## CeFeSi-type TbTiGe
r2SCAN meta-GGA results
remark: 4f moments left out
log moment slope with log volume: 0.36
hydrostatic bulk modulus: 91.8 GPa

## LaFeRu [Imma]
r2SCAN meta-GGA results
log moment slope with log volume: 0.72
hydrostatic bulk modulus: 114 GPa

## LaY3 [No. 194]
r2SCAN meta-GGA results
log moment slope with log volume: 0.66
hydrostatic bulk modulus: 35.7 GPa

## Sc3Co2Ge3 [No. 63]
r2SCAN meta-GGA results
log moment slope with log volume: 2.18
hydrostatic bulk modulus: 115 GPa

## La14InSn [No. 123]
r2SCAN meta-GGA results
log moment slope with log volume: 3.16
hydrostatic bulk modulus: 29.4 GPa

## Ba2V5O9 [No. 123]
r2SCAN+U results
log moment slope with log volume: 0.78
hydrostatic bulk modulus: 162 GPa

## Y3CoZn [No. 2]
r2SCAN meta-GGA results
log moment slope with log volume: 1.46
hydrostatic bulk modulus: 48.8 GPa

## TiNi4P2 [P42/mnm]
r2SCAN meta-GGA results
log moment slope with log volume: 7.19
hydrostatic bulk modulus: 207 GPa

## Ti2VB2 [No. 127]
r2SCAN meta-GGA results
log moment slope with log volume: 1.61
hydrostatic bulk modulus: 195 GPa

## ScNb2Ru3 [No. 123]
r2SCAN meta-GGA results
log moment slope with log volume: 10.9
hydrostatic bulk modulus: 207 GPa

## TiFe6Ge [No. 123]
r2SCAN meta-GGA results
log moment slope with log volume: 0.96
hydrostatic bulk modulus: 145 GPa

## FePt2 [No. 71]
r2SCAN meta-GGA results
log moment slope with log volume: 0.47
hydrostatic bulk modulus: 229 GPa

## ZrVB2 [No. 38]
r2SCAN meta-GGA results
log moment slope with log volume: 4.49
hydrostatic bulk modulus: 199 GPa

## ScHfRh [No. 129]
r2SCAN meta-GGA results
log moment slope with log volume: 0.95
hydrostatic bulk modulus: 116 GPa

## FeTa2S5 [No. 63]
r2SCAN+rVV10 results
log moment slope with log volume: 0.61
hydrostatic bulk modulus: 30.2 GPa

## VCrMn [No. 99]
r2SCAN meta-GGA results
log moment slope with log volume: 1.73
hydrostatic bulk modulus: 97.1 GPa